hexagonal close-packed Ru (10-12) surface by r²SCAN => work function φ 4.59 eV; vs measured: Ru (hcp, P63/mmc): work function = 4.71 eV (298 K)
La<sub>2</sub>IrCu (101) surface [P2<sub>1</sub>/m] by r²SCAN => work function φ 2.57 eV
Sc<sub>2</sub>GaP (101) surface [Cmcm] by r²SCAN => work function φ 3.97 eV
Sc<sub>6</sub>Zr<sub>2</sub>O (10-10) surface [P-3m1] by r²SCAN => work function φ 3.45 eV
PrPa<sub>2</sub>O<sub>6</sub> (01-13) surface [P-3m1] by r²SCAN => work function φ 2.78 eV
BiSc<sub>2</sub>O<sub>2</sub> (102) surface [I4/mmm] by r²SCAN+rVV10 => work function φ 3.69 eV
La2Al7 [P-3m1], (11-21) surface by r²SCAN => work function φ 3.78 eV
La<sub>3</sub>As<sub>2</sub>Se (103) surface [Immm] by r²SCAN => work function φ 2.74 eV
AcIr<sub>2</sub>In<sub>2</sub> (112) surface [I4/mmm] by r²SCAN+rVV10 => work function φ 3.96 eV
Pd<sub>13</sub>Te<sub>2</sub> (100) surface [C2/m] by r²SCAN => work function φ 4.81 eV
LiSrTl4 [Cmcm], (112) surface by r²SCAN => work function φ 3.43 eV
W<sub>3</sub>B<sub>2</sub> (301) surface [P4/mbm] by r²SCAN => work function φ 4.69 eV
Y<sub>6</sub>CN<sub>2</sub> (100) surface [C2/m] by r²SCAN => work function φ 2.47 eV
Hf3TaN2 [Cmcm], (011) surface by r²SCAN => work function φ 4.11 eV
MoNi<sub>5</sub>Cu<sub>2</sub> (114) surface [I4/mmm], no spin by r²SCAN => work function φ 5.02 eV
MgTi4N2 [Cmcm], (130) surface by r²SCAN => work function φ 3.74 eV
TaW8 [I4/mmm], (211) surface by r²SCAN+rVV10 => work function φ 4.52 eV
Ta<sub>3</sub>N (21-30) surface [P6<sub>3</sub>22] by r²SCAN => work function φ 3.71 eV
Nb<sub>4</sub>Cr<sub>2</sub>Si<sub>5</sub> (100) surface [Ibam] by r²SCAN => work function φ 4.56 eV
DyB2C2 [P4/mbm], (001) surface by GGA-PBEsol => work function φ 3.21 eV
Sc3Tc [P63/mmc], (20-21) surface by r²SCAN => work function φ 3.27 eV
CaPdZn [Pnma], (101) surface by r²SCAN => work function φ 2.84 eV
LaMg<sub>4</sub>Ag<sub>2</sub> (201) surface [P4<sub>2</sub>/mnm] by r²SCAN => work function φ 3.58 eV
In<sub>2</sub>Te (10-10) surface [P-3m1] by r²SCAN+rVV10 => work function φ 3.89 eV